Be3 P4 Sb2 (P2_1/m, #11); r2SCAN+rVV10; volume 19.1 Å³/atom
Cr2 In1 Nb3 (P-1, #2); r2SCAN; volume 17.0 Å³/atom